{"compound": "ZrSi2", "space_group": "Cmcm", "system": "Pt on Zr's site, rich limits set by the pure elements or spontaneous vacancies, ignoring other compounds", "method": "r²SCAN", "remark": "not checked against measurements", "Pt impurity formation energy in the Zr-rich limit, referenced to bulk Pt [eV]": 2.04, "Pt impurity formation energy in the Si-rich limit, referenced to bulk Pt [eV]": 0.46}
{"compound": "amorphous indium gallium zinc oxide with an atomic ratio of In:Ga:Zn = 5:1:6", "system": "In atom (bonded to 6 O at 2.11 to 2.34 Å), melt-quench model no. 6, without defects", "method": "r²SCAN", "remark": "such values missed their lab check, which had only other elements; a learned potential made the glass", "C_Q(¹¹⁵In) [MHz]": -118, "asymmetry parameter of the nuclear quadrupole interaction": 0.69}
{"compound": "SiH3Cl* dissociating to SiH2Cl* + H* on Co/Si-terminated CoSi(100) at 2.6 acac/nm²", "system": "1.56 nm² cell, acac: acetylacetonate", "method": "r²SCAN+rVV10//rev-vdW-DF2", "remark": "not checked against measurements; the slab's lower magnetic state isn't used", "ΔE_rxn (species adsorbed separately) [eV]": -0.53}
{"compound": "one Cd atom on a free-standing octahedral (1T) SnS2 monolayer missing one S atom from its upper face", "method": "rev-vdW-DF2 on r²SCAN+rVV10 geometries", "remark": "the same calculation in r2SCAN+rVV10 missed its lab check; a lower state that displaces an atom of the sheet isn't counted", "binding energy at the most stable site, relative to the free atom (positive = bound) [eV]": 0.63, "energy of the lowest-energy site referenced to the adatom on the pristine sheet [eV]": -0.58}
{"compound": "beryllium- and tungsten-doped TiO2 anatase (1 Be and 1 W in place of titanium in 16 formula units)", "system": "stress-free P1 structure, lowest-energy arrangement identified, parent anatase axes, a ≤ b", "method": "PBEsol", "remark": "not checked against measurements; includes local shifts around the defects", "mean Ti polar displacement along the a axis [Å]": 0.008, "average b-axis polar displacement of titanium atoms [Å]": 0.013, "mean Ti polar displacement ⟨uc⟩ [Å]": 0.010}
{"compound": "cassiterite (SnO2)", "system": "Re on Sn's site, in its lowest form at each charge", "method": "HSE06", "remark": "the supercell may bias an open shell's anisotropy; not checked against measurements", "minimum principal component of the elastic dipole tensor, charge state +1, Fermi level at the valence band maximum (positive for expansion) [eV]": -7.9, "median eigenvalue of Pij for q = +1 and EF = Ev (positive = lattice expansion) [eV]": -5.5, "most positive principal value of the elastic dipole tensor for charge state +1, Fermi level pinned at the VBM (positive for an expansive defect) [eV]": -2.4}
{"compound": "BPSG with an atomic ratio B:P:Si = 3:2:14 (modeled as Si28B6P4O75)", "system": "reaction Si-O + HCl → Si-Cl + H-O of one molecule with one Si-O bond, a single typical 1.61 Å bond between the attacked Si (bound to 4 O) and the leaving O (bound to 2 Si, bond angle 150°)", "method": "PBE0-D3(BJ) on r²SCAN+rVV10 geometries", "remark": "not checked against measurements; the glass is a bond-switching model", "energy of the pre-reaction complex relative to the gas-phase molecule and the bare glass [eV]": -0.35}
{"compound": "third transition state in the aqueous oxidation of the Si-Si bond of SiH3-SiH3 (a cluster model of silicon) by HO2⁻", "system": "no further explicit waters, etchant at 1 mol/L, multistep oxidation; at this point: Si-O forms, Si-Si breaks and O-O breaks", "method": "B3LYP-D4/C-PCM", "distance between the central Si and the leaving Si [Å]": 2.496, "absolute value of the imaginary frequency [1/cm]": 383}
{"compound": "a single S adatom on bare ZrN(100)", "method": "r²SCAN+rVV10", "remark": "the program warned about an electronic state", "nearest-neighbor Zr distance at the lowest-energy site [Å]": 2.57, "height above the topmost atom of the clean surface at the most stable adsorption site [Å]": 2.16, "net Bader charge at the lowest-energy adsorption site [e]": -1.17, "adatom local spin magnetic moment, magnitude, by Hirshfeld analysis at the energetically most favorable site [μB]": 0.00}
{"compound": "VAl3", "space_group": "I4/mmm", "system": "D022 structure, in shear on (001) along [010], other stresses relaxed", "method": "r²SCAN", "change in volume when sheared to 21% strain [%]": 3.8}
{"compound": "silicon–silicon bond cleavage of SiH3–SiH3 by F⁻ in water, modelling silicon", "system": "associative pathway, 6 additional explicit waters, etchant concentration 1 mol/L", "method": "r²SCAN-D4/SMD//B3LYP-D4", "remark": "this method missed its lab check; rough, as its top isn't a saddle", "Gibbs free energy barrier at 25 °C (largest rise from the reactants or any preceding minimum) [kJ/mol]": 92.8, "decadic logarithm of the Eyring–Polanyi rate per bond in s⁻¹ at 25 °C with etchant at 1 mol dm⁻³": -3.5}
{"compound": "monoclinic HfO2", "space_group": "P21/c", "system": "Sr on Hf's site next to W on Hf's site, charge -1, spin 1/2, about C1 symmetry, nucleus: O with 1 W at 1.91 Å, 1 Hf at 2.07 Å and 1 Sr at 2.46 Å, 1.91 Å from the atom with the most spin", "method": "r²SCAN on HSE06 geometries", "remark": "in a test radical the isotropic part was over 25% off the all-electron value", "isotropic ¹⁷O hyperfine constant A_iso [MHz]": -4.72, "electron–nuclear dipolar coupling constant T for ¹⁷O (A∥ = A_iso + 2T) [MHz]": -10.2}
{"compound": "a single Ru adatom on Rh(111) under 3% of biaxial compression", "method": "transition-state theory on r²SCAN+rVV10 with PBEsol's prefactor", "remark": "not checked against measurements; the slab's magnetism may be an artefact", "single-path hopping rate in the most favourable direction at 25 °C [s⁻¹]": 1.9e+10, "single-path hopping rate in the most favourable direction at 100 °C [s⁻¹]": 4.8e+10}
{"compound": "interstitially incorporated In in amorphous Y2O3", "system": "q = +3, average of the lowest-energy sites of the cells", "method": "r²SCAN", "remark": "a learned potential made the glass", "Bader charge of In [e]": 1.87, "total magnetic moment [μB]": 0.0}
{"compound": "CF(ads) → C(ads) + F(ads) on Ru(0001) covered with 3.9 O atoms nm⁻²", "system": "supercell area of 1.02 nm²", "method": "r²SCAN+rVV10//rev-vdW-DF2", "remark": "the same calculation in rev-vdW-DF2 missed its lab check on clean surfaces' barriers", "activation energy from the adsorbed reactant [eV]": 1.15, "reverse barrier referenced to the products adsorbed separately [eV]": 1.40, "transition-state destabilisation relative to the clean surface, both energies referenced to the gas (positive = less stable) [eV]": 0.88}
{"compound": "ZrO2", "space_group": "P2_1/c, No. 14", "system": "baddeleyite structure, a < b < c, β = 99°, (110)[001] shear, all other stress components relaxed", "method": "r²SCAN", "stiffness of the softest long-wavelength acoustic mode at a shear strain of 12.2% [GPa]": 29.6}
{"compound": "amorphous indium gallium zinc oxide with an atomic ratio of In:Ga:Zn = 2:1:1", "system": "In atom (neighbours O at 2.09, 2.12, 2.17 and 2.25 Å; H at 1.79 Å; nearest metal Ga at 2.90 Å; 1.79 Å from the defect) at an O vacancy holding one H (charge -1; as H on metal; the missing O was bonded to 1 In, 2 Ga and 1 Zn; nearest metals Ga at 1.6 Å, Ga at 1.6 Å, Zn at 2.1 Å, In at 2.1 Å and In at 3.7 Å)", "method": "r²SCAN", "remark": "not checked against measurements; a learned potential made the glass; it may ionize in a larger cell; metals trap two of the electrons, and in HSE06 such forms are almost never as stable as charge +1; without the cell's charged background, about 0.2 eV higher per unit of positive charge; with the core hole its sign may differ", "In 1s BE shift (initial state only) vs. mean In BE of the defect-free film [eV]": 0.21, "initial-state In 1s core-level shift (CLS) from the same atom's binding energy in the pristine structure [eV]": -0.04}
{"compound": "α-Al2O3", "space_group": "R-3c", "system": "Ca on Al's site next to Zr on Al's site, charge -1, spin 1/2, about C3 symmetry, nucleus: Ca with 6 O at 2.09 to 2.29 Å, part of the defect, 2.84 Å from the atom with the most spin", "method": "DD-PBE0 on HSE06 geometries", "remark": "the isotropic part lacks core polarization", "isotropic ⁴³Ca hyperfine coupling a [MHz]": -2.30, "anisotropic ⁴³Ca hyperfine constant b (A∥ = a + 2b) [MHz]": -0.69}
{"compound": "interstitially incorporated Sn in amorphous Ru50Zr50", "system": "seeded in the largest open-volume sites and relaxed, site-averaged", "method": "r²SCAN", "remark": "this method missed its lab check; a learned potential made the glass; other atoms move most in some hops; single hops understate the barrier to diffusion", "single-hop diffusion barrier, easiest hop [eV]": 1.35}
{"compound": "an α-In2Se3-type monolayer of AlGaS2Se (S-Al-Se-Ga-S from the bottom)", "system": "the polar form is the one with its fourfold metal below, in a form with the polarity reversed, on its own relaxed lattice", "method": "PBEsol", "remark": "not checked against measurements", "total-energy difference E − E(polar) [meV per 5-atom cell]": -401.21}
{"compound": "amorphous Ga-Zn-O with Ga:Zn = 2:1", "system": "O atom (of those within 4 Å) whose 1s level changes most at an O vacancy (charge 0)", "method": "r²SCAN with half a core hole", "remark": "such values missed their lab check; a learned potential made the glass; some sites include a lasting rearrangement of the glass", "average O K-edge NEXAFS onset energy (3 sites each bonded to 1 Ga and 3 Zn, 0.25 Mb cross-section criterion, 1 eV broadening, aligned using the experimental ZnO peak) [eV]": 532.09, "normalized first moment of the O K-edge absorption spectrum over 528–548 eV (1 eV broadening, calibrated to the measured ZnO peak, 32-site average) [eV]": 539.10, "normalized first moment of the O K-edge XAS over 528–548 eV (1 eV broadening, energy axis aligned to the experimental ZnO peak, lowest of 32 sites) [eV]": 538.56, "O K-edge XANES centroid energy (max. of 32 sites, range 528–548 eV, broadening 1 eV, calibrated to the expt. ZnO peak) [eV]": 539.72, "1-standard-deviation spread in the center of gravity of the O K-edge absorption spectrum over 32 sites [eV]": 0.26, "O K-edge XAS centroid (528–548 eV, 1 eV broadening, calibrated to the measured ZnO peak), averaged over the 11 sites bonded to 2 Ga and 1 Zn [eV]": 539.14}
{"compound": "scission of surface-bound CH2C(O)CHC(CH)O into surface-bound CH2C(O)CHCO and CH on Pt(111)", "method": "rev-vdW-DF2", "remark": "this method missed its lab check", "activation energy from the adsorbed reactant [eV]": 0.82}
{"compound": "an O vacancy with added N near the interface of amorphous Al2O3 on amorphous InGa3Zn2O8", "system": "5.2 Å into the amorphous Al2O3 from interface 1", "method": "TASK", "remark": "one site in one model; includes a wider rearrangement of the stack; the same calculation in HSE06 missed its lab check", "(+3/+1) charge transition level above the a-InGa3Zn2O8 VBM [eV]": 0.83, "(+2/0) charge transition level above the a-InGa3Zn2O8 VBM [eV]": 0.59}
{"compound": "aqueous conversion of [Hf(C2H3O2)2(OH)3(H2O)]⁻ (pentagonal bipyramidal, singlet, ligand bound by 3 carboxyl O) to [Hf(C2H3O2)2(OH)3(H2O)]⁻ (octahedral, singlet, ligand bound by 2 carboxyl O)", "system": "ligand, in any protonation state: acetate", "method": "ωB97M-V/SMD//B3LYP-D4 with 12 explicit outer waters and a learned potential's vibrations", "remark": "not checked against measurements; unsure by about 10 kJ/mol", "ΔG⦵ at 25 °C [kJ/mol]": 3.0}